{"formula": "AgZn2GaSe4", "sg": "No. 121", "xc": "DFT (r2SCAN)", "m*_DOS (electrons) [m₀]": 0.12, "conduction-band effective DOS at room temperature [cm^-3]": 1e+18, "energy separation to the next conduction band [eV]": 1.76, "hole effective mass mp* [m₀]": 0.81, "hole DOS effective mass [m₀]": 1.2, "effective valence band density of states (300 K) [cm^-3]": 3.5e+19}
{"formula": "TlCd2MnBr8", "sg": "No. 2", "xc": "r2SCAN+U+rVV10", "m*_DOS (electrons) [m₀]": 3.3, "conduction-band effective DOS at room temperature [cm^-3]": 1.5e+20, "energy difference from the first conduction band to the next with the same spin [eV]": 2.89, "energy distance to the bottom of the conduction band of opposite spin [eV]": 2.59, "hole effective mass mp* [m₀]": 2.1, "hole DOS effective mass [m₀]": 2.8}